Simulation summary

Q: What does HSE06 at r2SCAN's lattice give for the nitrogen–phosphorus complex (N_O–P_Si) in α-quartz silica (space group #154) (charge 0, C1 symmetry, local vibrational mode: the 3rd highest of 3, in a phonon gap) (remark: its lab check passed, but had no case like this)?
A: The harmonic wavenumber is 1026 cm-1.

Task: estimate the DFT-PBEsol result for the band of the symmetric Ge-B stretch of BH2 bonded to two Ge (one mode per cell) at the reacting site after the step B2H6(g) → BH3* + BH3(g) (at the two atoms of one dimer (bare Ge and bare Ge)) on otherwise H-covered Si(001)-2×1, with its top layer of Ge (2.4 nm² cell) (remark: the product may have lower forms).
Answer: harmonic wavenumber 462 cm-1

Task: estimate the DFT-PBEsol result for the band of the bend of NH bonded to two Si (the 2nd highest in wavenumber of 3 such; 3 modes per cell) on amorphous Si3N4 with 4.3 NH2 and 4.3 NH per nm² (1.2 nm² cell) (remark: such values missed their lab check in r2SCAN+rVV10; one small patch, and a learned potential made the glass).
Answer: harmonic wavenumber (intensity-weighted mean) 1064 cm-1

Q: What does r2SCAN+rVV10 give for the band of the torsion of OH2 bonded to Hf (3 modes per cell) on hydroxylated m-HfO2(-111) surface (coverages in nm⁻²: terminal OH 2.3, bridging OH 2.3, H2O 2.3) (1.3 nm² per periodic cell) (remark: such values missed their lab check in r2SCAN+rVV10)?
A: The harmonic wavenumber (intensity-weighted mean) is 541 cm-1 and the harmonic wavenumber with D in place of H is 393 cm-1.